Computed values

InGaZnO4 quenched into the amorphous state at 3 K ps⁻¹, Zn atom (neighbours O at 1.90, 1.94 and 1.98 Å; nearest metal In at 2.93 Å; 2.08 Å from the defect) at an O vacancy (charge +1; the missing O was bonded to 1 Ga and 3 Zn; nearest metals Ga at 1.9 Å, Zn at 2.1 Å, Zn at 2.8 Å, Zn at 3.1 Å and Ga at 3.3 Å) by HSE06 on r2SCAN geometries (remark: a learned potential made the glass; it may ionize in a larger cell; this form is never the stable one in HSE06) → site-projected s spin magnetisation (PAW sphere) 0.009 electrons, p spin population ρ_p inside the atom's PAW sphere 0.010 electrons, d contribution to the atomic spin moment inside the PAW sphere 0.007 electrons